| compound | space group | case | functional | remark | result |
|---|---|---|---|---|---|
| cubic yttria | - | complex formed by a missing Y atom and a N atom occupying an O lattice site, charge 0, C1 symmetry, atom: the defect's N, with 1 O and 2 Y as neighbours | r2SCAN meta-GGA | - | Einstein frequency along the stiffest axis (all other atoms fixed) 1064 cm^-1; ν̃_E (intermediate-stiffness axis, all other atoms fixed) 209 cm^-1; ν̃_E (softest axis, all other atoms fixed) 176 cm^-1 |
| wurtzite GaN | P63mc | Fe on Ga's site next to interstitial F, net spin 4 μB at charge 0 and 5 μB at charge -1 | r2SCAN meta-GGA | the same atoms are lower as another defect; such energies were too low in their lab check | vertical transition energy for radiative electron capture, initial charge state 0 0.74 eV; Franck-Condon photoionization energy for electron release from charge -1 1.95 eV; vertical PL energy, valence band hole captured by the defect at q = -1 0.41 eV; vertical excitation energy from the VBM to the defect level, initial charge state 0 1.62 eV |
| clean Ru(0001) surface | - | band of the C-N stretch of NH bonded to C and Ru (mixed with the bend of CH bonded to two C and Ru; one mode per cell) at the reacting site after the step aniline → NHPh* + H* (aniline dissociates at a bond to H), slab model with a cell area of 1.0 nm² | r2SCAN+rVV10 | the product may have lower forms | share of the assigned vibration in the band 53 % |
| uncoated MgO(100) substrate | - | ordered monolayer of the alcohol C8H18O (R-OH → RO* + H*, R = octyl, H* on a surface anion), 4.55 molecules/nm², 2 per cell | r2SCAN+rVV10 on rev-vdW-DF2 geometries | not checked against measurements; protons moved, so the layer isn't quite the equation's product | energy of reaction per attached molecule starting from the unfunctionalised substrate and the gas (negative if downhill) -1.47 eV |
| InP | F-43m | perfect screw dislocation, Burgers vector 1/2⟨110⟩, line along ⟨110⟩, core structure: shuffle set, in the middle of a six-membered ring, dipole array with cores 20 Å apart | HSE06 on r2SCAN geometries | not checked against measurements | line energy of the dislocation, sum of core energy and elastic strain energy 0.706 eV/Å |
| Ir(hfac)(CO)* → Ir(CO)* + hfac* on the Ir(100) surface | - | hfac: hexafluoroacetylacetonate | r2SCAN+rVV10//rev-vdW-DF2 | the same calculation in rev-vdW-DF2 missed its lab check; a bond is so stretched that an adsorbate may be little more than its pieces; the barrier may be too low, as DFT didn't follow the whole path | activation energy (Ea) relative to the adsorbed reactant state 0.71 eV |
| rhombohedral LAO | - | complex formed by a Mg atom occupying an Al lattice site and a Ca atom occupying a La lattice site, charge 0, atom: O with 1 O at 1.54 Å, 1 Al at 1.89 Å, 1 Ca at 2.32 Å and 2 La at 2.54 to 3.16 Å, 2.3 Å from the defect | r2SCAN meta-GGA | - | O Bader charge q (ground state) -0.83 e |
| non-crystalline In–Ga–Zn oxide with [In]:[Ga]:[Zn] = 2:3:1 | - | In atom (bonded to 6 O; 3.72 Å from the defect) at an O vacancy (charge 0; the missing O was bonded to 2 In and 2 Ga; nearest metals Ga at 1.7 Å, In at 1.9 Å, Ga at 2.6 Å, In at 2.7 Å and Ga at 3.6 Å) | HSE06 on r2SCAN geometries | such values missed their lab check, which had only other elements; a learned potential made the glass | ¹¹⁵In nuclear quadrupole coupling constant (C_Q) -316 MHz |